Computed values

Formula; Case; Method; Remark; Desorption energy of the etch product [eV]
ZnF2(110) slab with one more ZnF2 unit; reaction ZnBr2* → ZnBr2(g) at the added Zn atom (originally bonded to 5 F), periodic surface cell, 1.65 nm² in area; rev-vdW-DF2//r2SCAN+rVV10; not checked against measurements; 1.29
AlF3/α-AlF3(01-12) with one AlF3 unit added; reaction Al(THF)* + 3 F* → AlF3(THF)(g) at the added Al atom (originally bonded to 5 F), periodic surface cell, 1.92 nm² in area; r2SCAN+rVV10; "not checked against measurements; a state may be metastable"; 2.86
ScF3(100) at its sixfold site; reaction ScI* + 2 F* → Sc vacancy + ScF2I(g) at a top Sc atom (originally bonded to 6 F), 1.62 nm² cell; RPBE//r2SCAN+rVV10; "not checked against measurements; includes a rearrangement of the surface; the vacancy's form may be peculiar to r2SCAN+rVV10"; 3.46
fluorine-passivated α-Al2O3(0001) with 10.2 fluorine atoms per nm²; reaction Al(CF3COO)3* → Al vacancy + Al(CF3COO)3(g) at a top Al atom (originally bonded to 3 F and 3 O), rebuilt surface structure, A_cell = 1.37 nm²; HSE06-D3(BJ)//r2SCAN+rVV10; "not checked against measurements; a state may be metastable; the surface has many rebuilt forms, and lower ones may exist"; 5.64
fluorinated anatase TiO2(101), with 10.3 F per nm²; reaction Ti(HCOO)2* + 2 F* → Ti vacancy + TiF2(HCOO)2(g) at a top Ti atom (originally bonded to 4 O and 2 F), 1.16 nm² cell; HSE06-D3(BJ)//r2SCAN+rVV10; not checked against measurements; 3.54
(10-14) surface of MnCl2; reaction Mn(C2H5)2* → Mn vacancy + Mn(C2H5)2(g) at a top Mn atom (originally bonded to 5 Cl), periodic surface cell, 1.58 nm² in area; r2SCAN+rVV10; "not checked against measurements; a state may be metastable"; 2.09
GaF3(01-12) slab with one more GaF3 unit; reaction Ga(NH3)* + 3 F* → GaF3(NH3)(g) at the added Ga atom (originally bonded to 6 F), periodic surface cell, 2.01 nm² in area; r2SCAN+rVV10; not checked against measurements; 3.05